First-principles data

Task: estimate the DFT (PBEsol) result for InCrO2 (space group C2/m, monoclinic) (+0.75% biaxial strain in the (010) plane).
Answer: atomic volume 13 Å³/atom

Q: What does RPA@PBEsol give for B20 CrGe (space group P2_13, cubic) (remark: doubtful: it includes the strain energy of another functional's geometry)?
A: The ΔE_f is 0.0 eV atom⁻¹.

Q: What does DFT (r2SCAN) give for BiNiO3 (space group R3c, rhombohedral)?
A: The ΔE_f is -1.1 eV atom⁻¹.

Q: What does hybrid DFT (HSE06) give for MoSn3Se8 (space group P3m1, trigonal)?
A: The calculated bandgap energy is 0.0 eV.